According to r2SCAN, LuBC (No. 63) has a volume of 12 Å³/atom.

According to r2SCAN, Ag3Au5S4 (P-1) has a r2SCAN electronic dielectric constant of 8.14.

At the r2SCAN level, InK$_3$P$_2$ (No. 72) shows a volume of 32 Å³/atom.

At the r2SCAN level, MnP-type molybdenum monoarsenide shows a net spin moment of 0.0 Bohr magnetons per atom.

According to vdW-DF-cx, ScBi$_2$O$_4$Br (No. 123) has a D$_{calc}$ of 7.80 g/cc.

According to r2SCAN, InAu$_2$Ce (No. 225) has a net spin moment of 0.0 Bohr magnetons per atom.

At the r²SCAN+U level, RuNiSr$_2$O$_6$ (No. 87) shows a largest local moment of 1.72 μB, a saturation magnetization of 0.39 T, a magnitude of the spin polarization at the Fermi level of 100 % and an energy by which FM order is favored over the best competing order of 23.8 meV per magnetic atom.

At the r2SCAN level, Al$_2$GdSi$_2$ (No. 164) shows an incompressibility of 81 GPa.

At the HSE06 level, Cs$_3$N$_2$Br$_9$ (No. 44) shows a theoretical E$_g$ (direct) of 1.99 eV.

At the PBE level, CrHoB$_4$ (No. 65) (remark: 4f moments left out) shows a largest local moment of 0.93 μB, a saturation magnetization of 0.00 T, a magnitude of the spin polarization at the Fermi level of 0.0 % and an energy by which FM order is favored over the best competing order of -44 meV per magnetic atom.

According to r²SCAN+U, OsCrO$_4$ (No. 113) has a ΔE$_f$ of -1.7 eV atom⁻¹.

At the r²SCAN+D4 level, PH$_2$Cl (No. 62) shows a net spin moment of 0.0 Bohr magnetons per atom.